DFT results

| Formula | Symmetry | System | Method | Result |
|---|---|---|---|---|
| Hf5Te4 | I4/m | (210) surface | r2SCAN | work function 3.41 eV |
| F12 Fe2 K1 Li2 Rb3 | Pn-3m | - | r2SCAN | compression modulus 51 GPa |
| Al2 Mg1 O10 Si3 | P-1 | - | MPB, on r2SCAN with the gap of HSE06 | shortest anomalous-dispersion wavelength λ_min of a waveguide 509 nm |
| Be1 F4 Li1 Na1(001) slab | Pnma | - | r2SCAN | surface formation energy 0.58 J/m² |
| ordered Mg0.5Cd0.5Se2 | R-3 | - | r2SCAN+rVV10 | energy relative to competing phases 11 meV atom⁻¹ |
| C3 Ta2 Y1 | P-3m1 | spin-orbit: if heavy | Ziman's formula (on r2SCAN's electron-phonon coupling, with PBEsol's spin-orbit correction) | (1/ρ)(dρ/dT) of the phonon-limited resistivity at 300 K in r2SCAN with any SOC correction 0.428 % per K |
| As1 Mo2 Sb4 Te2 W1(111) slab | I4/mmm | - | r2SCAN+rVV10 | surface formation energy 1.33 J/m² |
| TlLaW2O8 | I-4 | - | r2SCAN+rVV10 | theoretical density 7.66 g/cm³; atomisation energy per atom 6.41 eV per atom |